Crystal; System; Functional; Remark; Initial-state C 1s binding-energy shift from the perfect crystal (mean over 2 atoms 2.6 Å from the defect's centre, the lower in value of 2 sorts there) [eV]; Initial-state C 1s binding-energy shift from the perfect crystal (one atom 2.6 Å from the defect's centre, the higher in value of 2 sorts there) [eV]; Initial-state C 1s binding-energy shift from the perfect crystal (mean over 2 atoms 3.8 Å from the defect's centre, the lower in value of 2 sorts there) [eV]; Initial-state C 1s binding-energy shift from the perfect crystal (one atom 3.8 Å from the defect's centre, the higher in value of 2 sorts there) [eV]
4H-SiC; B_C-Mg_Si, 4H structure, net charge -1, at the C position with 4 Si atoms 1.89 Å away and the Si position with 4 C atoms 1.89 to 1.90 Å away; r²SCAN; such values missed their lab check; -1.39; -1.31; -0.08; 0.00